Simulation summary

InCu in I4/m, (100)-oriented surface, 9.4 Å thin film by SevenNet-0 (machine-learned potential) -> surface energy γ 0.7 J/m2
SnAuPd<sub>3</sub>Sr<sub>2</sub>Ge<sub>3</sub> in Cm by PET-OMAD-S (machine-learned potential) -> heat of formation -0.7 eV/atom
Al<sub>3</sub>InAs<sub>2</sub>Sb<sub>2</sub> in P3m1, (11-20)-oriented surface, 10.6 Å thin film by HSE03 -> ionization potential (IP) 5.1 eV
Ga<sub>2</sub>NiRh<sub>4</sub>Y in P4/mmm, neutral Ga-on-Y antisite (Ga<sub>Y</sub>), relative to the pure elements, supercell of 32 atoms by GGA-PBEsol -> E<sub>form</sub> 0.6 eV
CoFeSi in P-62m by r2SCAN+rVV10 -> density of states within about 0.4 eV of the Fermi energy 0.494 states/eV per atom, DOS spin polarization near E<sub>F</sub> -58.36 %, max. atomic spin moment m<sub>s</sub> 2.601 μB
Gd<sub>2</sub>CCl in R-3m by PBEsol+SOC -> density of states within about 0.2 eV of the Fermi energy 0.468 states/eV per atom, max. atomic spin moment m<sub>s</sub> 6.785 μB, maximum absolute local orbital moment 0.033 μB
V<sub>2</sub>BaF<sub>12</sub> in P1, two-dimensional structure, 2-layer by HISS -> conduction band minimum below the vacuum level 6.7 eV
Ta2WS5Se in Cm, sheet, 2 layers by rVV10 (remark: doubtful) -> work function φ 5.9 eV
Al<sub>4</sub>Pt<sub>2</sub>RhRu in P4mm, (110)-oriented surface, 4.3 Å thin film by PET-MAD-S 1.6 (machine-learned potential) -> surface energy γ 1.8 J/m2
Mo<sub>2</sub>WTa<sub>3</sub> in P4/mmm, (110)-oriented surface, 6.8 Å thin film by EAM (force field) -> surface energy γ 2.2 J/m2
In3SbSe2 in I4/mmm, neutral In-on-Sb antisite, 30-atom cell by LDA -> density of states within about 0.4 eV of the Fermi energy 0.330 states/eV per atom
Cs<sub>2</sub>SiH<sub>2</sub>F<sub>4</sub> in C2/m, (010)-oriented surface, 8.8 Å thin film by N12-SX -> calculated smallest direct gap 5.085 eV
Al<sub>6</sub>GaInP<sub>4</sub>As<sub>4</sub> in Imm2 by GFN1-xTB (tight binding) -> bulk modulus B<sub>0</sub> 64 GPa
ilmenite-type TiZnO<sub>3</sub> in R-3, Ni atom occupying a Zn lattice site (Ni<sub>Zn</sub>), 12.5% Ni-doped by GGA-PBEsol -> total magnetic moment per cell 2 μB, max. atomic spin moment m<sub>s</sub> 1.520 μB
UY<sub>6</sub>O<sub>12</sub> in R-3, neutral interstitial Li (Li<sub>i</sub>), supercell of 38 atoms by LDA+U -> total magnetic moment per cell 1 μB, max. atomic spin moment m<sub>s</sub> 0.446 μB
Sr2Ni6Sn in C2/m by BLYP -> density of states within about 0.4 eV of the Fermi energy 1.306 states/eV per atom